First-principles data

According to r2SCAN0+SOC, MgBi$_{2}$O$_{4}$ (C2/m) (at 3 GPa) has a computed electronic band gap of 3.85 eV.
At the HSE06+D3(BJ) level, Sn$_{2}$ZrSeTe$_{5}$ (P3m1) shows a computed electronic band gap of 0.00 eV.
At the rev-vdW-DF2 level, ZrMo$_{2}$SnSe$_{8}$ (P2/m) (at 4 GPa) shows a computed electronic band gap of 0.00 eV.
At the HSE06+D3 level, LuHBrI (P$\bar{3}$m1) (P-3m1 order with 25% unlike pairs) shows a computed electronic band gap of 4.07 eV.